PBEsol+D3(BJ) predicts that PbZnSeTe [R3m] has an average volume per atom of 32.8 Å^3/atom.
LDA gives YNiCuZn intermetallic [R3m] (remark: doubtful: it includes the strain energy of another functional's geometry) a ΔEf of -0.32 eV atom⁻¹.
rVV10 gives SnO [Pmn21] (+1.5% shear strain between [100] and [010]) an energy relative to the unstrained structure of 0.052 meV/atom and a shear component of the stress tensor of 0.062 GPa.
HSE06 gives Mg3ZnNi2In3 [P-62m] an average DOS within approximately ±0.2 eV of the Fermi level of 0.189 states/eV per atom.